Calculations on Rb2Cd2F4BrCl (space group I4mm) with DFT-r2SCAN yield a maximum phonon frequency at Γ (simulation cell) of 425.7 cm^-1 and a RbCdF<sub>2</sub>Cl–RbCdF<sub>2</sub>Br mixing energy (P4mm endmembers as reference) of 2.852 meV per atom. Calculations on monoclinic ZnMgGe<sub>2</sub>As<sub>4</sub> (space group Pc) with DFT-PBEsol yield a maximum phonon frequency at Γ (simulation cell) of 301.2 cm^-1, a ZnGeAs<sub>2</sub>–MgGeAs<sub>2</sub> mixing energy (Pna21 endmembers as reference) of 8.059 meV per atom and a harmonic average of the effective mass of holes over crystal directions of 0.105 m0. With MACE-MPA-0 (machine-learned potential), we obtain for tetragonal WMo<sub>3</sub>O<sub>12</sub> (space group P4) a maximum phonon frequency at Γ (simulation cell) of 1007 cm^-1. With DFT-r2SCAN, we obtain for Ir4BiSb3P4 (space group #1) a maximum phonon frequency at Γ (simulation cell) of 463.6 cm^-1 and an IrSbP–IrBiP mixing energy (P21/c endmembers as reference) of 6.509 meV per atom. With PET-MAD-S 1.6 (machine-learned potential), we obtain for orthorhombic Pd<sub>2</sub>Zr (space group Fmmm) a maximum phonon frequency at Γ (simulation cell) of 195.3 cm^-1. With DFT-PBEsol, we obtain for Te2SeSO8 (space group #8) a maximum phonon frequency at Γ (simulation cell) of 943.9 cm^-1. Calculations on orthorhombic GaAuTeSe (space group I2<sub>1</sub>2<sub>1</sub>2<sub>1</sub>) with optB88-vdW yield a maximum phonon frequency at Γ (simulation cell) of 196.0 cm^-1. Calculations on Cd2HgZnSeS3 (space group Pmm2) with DFT-HSE06 yield a maximum phonon frequency at Γ (simulation cell) of 296.5 cm^-1 and a Cd<sub>2</sub>HgZnSe<sub>4</sub>–Cd<sub>2</sub>HgZnS<sub>4</sub> mixing energy (Pmm2 endmembers as reference) of 6.225 meV per atom. Calculations on fluorite-type PtAl2 (space group Fm-3m) with DFT-r2SCAN yield a maximum phonon frequency at Γ (simulation cell) of 323.3 cm^-1. With PET-OMat-S+D3(BJ) (machine-learned potential), we obtain for monoclinic Al<sub>2</sub>InSe<sub>3</sub> (space group C2/m) a maximum phonon frequency at Γ (simulation cell) of 431.7 cm^-1. Calculations on orthorhombic Zn<sub>2</sub>In<sub>2</sub>Ca (space group Fmmm) with PET-OMAD-S (machine-learned potential) yield a maximum phonon frequency at Γ (simulation cell) of 238.7 cm^-1. Calculations on Zn3PbTe4 (space group P-43m) with SevenNet-l3i5+D3(BJ) (machine-learned potential) yield a maximum phonon frequency at Γ (simulation cell) of 176.5 cm^-1 and a ZnTe–PbTe mixing energy (F-43m endmembers as reference) of 47.72 meV per atom. With SevenNet-0 (machine-learned potential), we obtain for tetragonal Mn<sub>3</sub>V<sub>2</sub>Hf (space group P4/mmm) a maximum phonon frequency at Γ (simulation cell) of 269.8 cm^-1. Calculations on orthorhombic GaInTe<sub>3</sub> (space group Cmc2<sub>1</sub>) with r2SCAN+D3(BJ) yield a maximum phonon frequency at Γ (simulation cell) of 230.8 cm^-1. Calculations on monoclinic V<sub>2</sub>TiC<sub>2</sub>N (space group C2) with GFN1-xTB (tight binding) yield a maximum phonon frequency at Γ (simulation cell) of 624.1 cm^-1 and a Ti<sub>3</sub>C<sub>2</sub>N–V<sub>3</sub>C<sub>2</sub>N mixing energy (Immm endmembers as reference) of -129.1 meV per atom. With DFT-HSE06, we obtain for Rb2KInI4 (space group #10) a maximum phonon frequency at Γ (simulation cell) of 102.7 cm^-1. With DFT-r2SCAN, we obtain for Na3LiH4Se4 (space group P1) a maximum phonon frequency at Γ (simulation cell) of 2389 cm^-1 and a LiHSe–NaHSe mixing energy (Cc endmembers as reference) of 6.277 meV per atom. With DFT-r2SCAN, we obtain for monoclinic B<sub>4</sub>As<sub>3</sub>P (space group Cm) a maximum phonon frequency at Γ (simulation cell) of 745.1 cm^-1 and a BP–BAs mixing energy (P63mc endmembers as reference) of 12.52 meV per atom. Calculations on tetragonal TaP (space group I4<sub>1</sub>md) with MACE-MPA-0 (machine-learned potential) yield a maximum phonon frequency at Γ (simulation cell) of 334.9 cm^-1. Calculations on orthorhombic SnCu<sub>2</sub>S<sub>3</sub> (space group Imm2) with DFT-r2SCAN yield a maximum phonon frequency at Γ (simulation cell) of 353.9 cm^-1. With DFT-r2SCAN, we obtain for triclinic Hg<sub>2</sub>CdMg<sub>3</sub>Se<sub>2</sub>Te<sub>4</sub> (space group P1) a maximum phonon frequency at Γ (simulation cell) of 278.5 cm^-1 and a Cd<sub>2</sub>HgSeTe<sub>2</sub>–Mg<sub>2</sub>HgSeTe<sub>2</sub> mixing energy (Cm endmembers as reference) of -3.109 meV per atom. With HISS, we obtain for rhombohedral InZnPTe (space group R3m) a maximum phonon frequency at Γ (simulation cell) of 352.5 cm^-1. Calculations on tetragonal MnLa<sub>3</sub>N (space group P4/mmm) with MACE-MPA-0 (machine-learned potential) yield a maximum phonon frequency at Γ (simulation cell) of 280.7 cm^-1. With DFT-PBEsol, we obtain for LiCa2PSe (space group P4/mmm) a maximum phonon frequency at Γ (simulation cell) of 717.8 cm^-1.